Calculated properties

Ta (Im-3m), isolated [111] wire in vacuum, 0.57 nm in diameter,, 4 atoms per period
functional: DFT-r2SCAN
remark: partly reconstructed from the ideal cut; magnetic here, unlike the bulk, perhaps spuriously
average bond length change upon relaxation from the ideal cut: -3.3 %
maximum transverse internuclear separation d_max in the wire: 4.1 Å

Rh (Fm-3m), isolated [100] wire in vacuum, 0.43 nm in diameter,, 4 atoms per period
functional: DFT-r2SCAN
remark: magnetic here, unlike the bulk, perhaps spuriously
average bond length change upon relaxation from the ideal cut: -3.4 %
maximum transverse internuclear separation d_max in the wire: 2.5 Å

Os (P6_3/mmc), isolated [0001] wire in vacuum, 0.46 nm in diameter,, 5 atoms per period
functional: DFT-r2SCAN
remark: the relaxation wasn't fully converged; magnetic here, unlike the bulk, perhaps spuriously
average bond length change upon relaxation from the ideal cut: -7.3 %
maximum transverse internuclear separation d_max in the wire: 2.6 Å

PtAl (P2_13), isolated [111] wire in vacuum, 0.59 nm in diameter,, wire stoichiometry Al8Pt8, 16 atoms in the 1D unit cell
functional: DFT-r2SCAN
remark: partly reconstructed from the ideal cut
average bond length change upon relaxation from the ideal cut: 6.5 %
maximum transverse internuclear separation d_max in the wire: 4.9 Å